Simulation summary

Q: What does r2SCAN give for Co6TiSiGe5 (space group P6mm) (+1.5% uniaxial strain along [0001], other dimensions held)?
A: The net magnetic moment μ is 0.51 μB/atom.

Task: estimate the PET-OMat-S (machine-learned potential) result for TaNbP2 (space group P-6) (remark: without LO-TO splitting).
Answer: highest phonon wavenumber at q = 0 (without LO–TO splitting) 400 1/cm

Task: estimate the r2SCAN result for CdMg7 (space group P-6m2).
Answer: bulk modulus K 42 GPa

Q: What does PBE+U give for Gd$_2$Ni$_8$P (space group Amm2, No. 38)?
A: The volume is 14.0 Å^3/atom.

Q: What does HSE06@PBE give for Al$_2$Ge$_4$O$_{11}$ (space group P$\bar{1}$, No. 2) (uniaxial strain ∥ [010]: +1%, transverse dimensions constant)?
A: The calculated E$_{gap}$ is 4.21 eV.

Q: What does PBE give for CdCrSe$_2$ (space group R3m, No. 160) (uniaxial strain ∥ [11$\bar{2}$0]: +2%, transverse dimensions constant)?
A: The DOS within ~0.2 eV of E$_F$ is 0.533 states/eV per atom, the Fermi-surface average of v$_F$ is 2.970 10⁵ m/s, the spin polarization around the Fermi energy is 100 % and the max. atomic spin moment m$_s$ is 3.981 μ_B.

Q: What does MACE-MPA-0 (machine-learned potential) give for CoCuIn$_2$Li$_4$ (space group R3m, No. 160)?
A: The Hill shear modulus is 28.74 GPa, the modulus of elasticity (Hill average) is 71.61 GPa, the C11 is 97.84 GPa, the C12 is 27.54 GPa, the C13 is 17.01 GPa and the C33 is 103.7 GPa.

Task: estimate the PBE+D3(BJ) result for SSe$_3$W$_2$ (space group P3m1, No. 156) (under biaxial strain of +1.5% in the (0001) plane).
Answer: lowest ω$_{opt}$(Γ) (< 0 if imaginary) 25.89 1/cm

Q: What does rSCAN give for N$_3$TiVZr (space group P3m1, No. 156)?
A: The DOS within ~0.4 eV of E$_F$ is 0.538 states/eV per atom.

Task: estimate the revTPSS result for O$_6$RuSr$_2$Ti (space group P4/mmm, No. 123) (remark: doubtful).
Answer: spin polarization around the Fermi energy 21.17 % and max. atomic spin moment m$_s$ 0.490 μ_B

Q: What does PBEsol give for GeO$_8$Si$_2$Sn (space group Pmmm, No. 47) (+2.4% [010] uniaxial strain)?
A: The effective mass of electrons is 0.29 m0.

Task: estimate the LDA result for CoSiV (space group Pnma, No. 62).
Answer: DOS within ~0.4 eV of E$_F$ 0.807 states/eV per atom

Q: What does PBEsol give for CoCuMnNi$_5$ (space group Pmmm, No. 47)?
A: The DOS within ~0.2 eV of E$_F$ is 1.086 states/eV per atom, the spin polarization around the Fermi energy is -17.18 % and the max. atomic spin moment m$_s$ is 2.899 μ_B.

Task: estimate the GW (G0W0@PBE) result for cubic diamond (carbon).
Answer: calculated E$_{gap}$ 5.49 eV
As measured, it has a band gap of 5.45 eV (diamond, undoped).

Q: What does PBEsol give for Ga$_3$InSb$_4$ (space group Pmm2, No. 25)?
A: The volume is 30.0 Å^3/atom.

Q: What does mBJ give for CuPt-ordered GaInP$_2$?
A: The calculated E$_{gap}$ is 1.69 eV.
Experiment gives it a band gap of 1.8 eV (CuPt-ordered, 298 K, spontaneously ordered sample, approximate value).

Task: estimate the PBEsol result for S$_4$SnZr (space group P$\bar{4}$m2, No. 115) (pressure: 1 GPa).
Answer: volume 20.8 Å^3/atom

Q: What does HSE06@PBE give for moganite (silicon(IV) oxide) (space group C2/c, No. 15) (-1% [001] uniaxial strain)?
A: The calculated E$_{gap}$ is 7.83 eV.
Experiment gives unstrained SiO2 (phase not stated) a band gap of 9.0 eV (300 K).

Q: What does MACE-MPA-0 (machine-learned potential) give for defect chalcopyrite mercury selenogallate?
A: The E$_{form}$ is -0.52 eV/atom.

Q: What does BLYP give for ScRh6C2Se2 (space group Pm)?
A: The volume is 16.0 Å^3/atom.

Task: estimate the PBE result for CuLiS$_8$Ti$_4$ (space group F$\bar{4}$3m, No. 216).
Answer: volume 18.3 Å^3/atom

Q: What does PBE give for BrPPbRb$_2$ (space group Cmmm, No. 65)?
A: The E$_{form}$ is -0.58 eV/atom.

Task: estimate the r2SCAN result for a sheet of MnCl3 (remark: doubtful).
Answer: vacuum work function 6.88 eV

Task: estimate the PBE result for BrIK$_2$ (space group P4/mmm, No. 123).
Answer: hole effective mass m$_h$* harmonically averaged over directions 1.228 m0, Hill shear modulus 6.44 GPa, modulus of elasticity (Hill average) 16.36 GPa, C11 20.02 GPa and C12 11.16 GPa

Task: estimate the r2SCAN result for HfO$_8$SnTi$_2$ (space group P2, No. 3).
Answer: effective mass of electrons 1.36 m0

Task: estimate the PBE result for zirconium(IV) silicate (space group Cmmm, No. 65) (same cell size and shape as GeSiO$_4$).
Answer: lowest ω$_{opt}$(Γ) (< 0 if imaginary) -174.5 1/cm and average ε$_∞$ 4.411
In the lab, unstrained ZrSiO4 (phase not stated) shows an electronic permittivity of 3.8 (from refractive index squared).

Q: What does PBEsol give for CdHgS$_2$ (space group P3m1, No. 156) (-1% [0001] uniaxial strain)?
A: The elastic strain energy is 0.561 meV/atom and the uniaxial stress σ (positive in tension) is -0.644 GPa.

Q: What does LDA give for MgO$_2$Zn (space group Cm, No. 8) (remark: doubtful: it includes the strain energy of another functional's geometry)?
A: The E$_{form}$ is -2.31 eV/atom.

Q: What does Stillinger-Weber (force field) give for S$_4$SeZn$_5$ (space group I$\bar{4}$m2, No. 119) (under biaxial strain of +1.2% in the (001) plane)?
A: The elastic strain energy is 1.713 meV/atom and the mean in-plane stress σ$_∥$ (positive = tensile) is 1.134 GPa.

Q: What does PBEsol give for cubic trilithium bismuthide (space group Fm$\bar{3}$m, No. 225)?
A: The volume is 18.6 Å^3/atom.

Task: estimate the r2SCAN result for a two-dimensional structure of Bi$_4$GeSnTe$_8$ (+3.6% in-plane biaxial strain).
Answer: effective mass of electrons 0.11 m0

Task: estimate the PBE result for a two-dimensional structure of I$_2$NiO$_8$.
Answer: calculated E$_{gap}$ 0.97 eV